First-principles data

1. unsupported AlN(100) film (NaCl structure, Fm-3m, 8 cation layers), 2×2 slab model with a 32 Å² cross section, 3 H2O added to each of its two faces: r²SCAN+rVV10 (remark: not checked against measurements; it may have no barrier to the lower form; only metastable) average bond length of 5-fold coordinated surface N 1.96 Å, average q_Bader of surface N bound to 5 cations -2.42 e, average M–NH2 bond length for surface NH2 coordinated to 1 cation 1.88 Å, ⟨q_Bader⟩ of μ_1-NH2 at the surface -0.78 e, average M–NH3 bond length for surface NH3 coordinated to 1 cation 1.99 Å, ⟨q_Bader⟩ of μ_1-NH3 at the surface -0.01 e